According to PBEsol, ScBa<sub>2</sub>AsS<sub>3</sub>O<sub>3</sub> (space group Fmm2, #42) has a formation energy per atom of -1.8 eV atom⁻¹.
At the HSE06 level, Zn<sub>2</sub>AuLaGe (space group I4mm, #107) (remark: doubtful: it includes the strain energy of another functional's geometry) shows a formation energy per atom of -0.6 eV atom⁻¹.
According to PBEsol, Ti3Zn (space group I4/mmm) has a formation energy per atom of -0.1 eV atom⁻¹.
At the WC level, Cu<sub>2</sub>CoLa (space group R3m, #160) shows a formation energy per atom of 0.0 eV atom⁻¹.
At the PBEsol level, Al<sub>3</sub>AuSc<sub>2</sub> (space group R-3m, #166) shows a formation energy per atom of -0.6 eV atom⁻¹.
According to BEEF-vdW, cadmium metastannate (space group R3c, #161) has a formation energy per atom of -1.4 eV atom⁻¹.
At the r2SCAN level, Pb3Ge2Se2Te3 (space group Imm2) shows a formation energy per atom of -0.3 eV atom⁻¹.
According to MACE-MPA-0 (machine-learned potential), Ti2WAl5 (space group Pmm2) has a formation energy per atom of -0.3 eV atom⁻¹.
According to r²SCAN-L, Cu<sub>2</sub>NiNb (space group P4mm, #99) has a formation energy per atom of 0.0 eV atom⁻¹.
According to PBEsol, CaSrNCl (space group P-6m2, #187) has a formation energy per atom of -1.6 eV atom⁻¹.
At the SevenNet-l3i5 (machine-learned potential) level, Mg3Sc4Rh (space group P4/mmm) shows a formation energy per atom of -0.3 eV atom⁻¹.
According to r2SCAN, NiNa<sub>2</sub>Sr<sub>2</sub>O<sub>2</sub>Se<sub>2</sub> (space group I4/mmm, #139) (remark: doubtful) has a formation energy per atom of -1.8 eV atom⁻¹.
According to r2SCAN, VMoPtNi (space group Pmmm) has a formation energy per atom of -0.3 eV atom⁻¹.
According to GAM, Al<sub>2</sub>Co<sub>4</sub>NbTi (space group Pmm2, #25) has a formation energy per atom of -0.1 eV atom⁻¹.
According to revTPSS, WNb<sub>3</sub>Ta<sub>2</sub> (space group Cmmm, #65) (remark: doubtful: it includes the strain energy of another functional's geometry) has a formation energy per atom of 0.0 eV atom⁻¹.
According to BEEF-vdW, AgLaSb (space group P-6m2, #187) has a formation energy per atom of -0.7 eV atom⁻¹.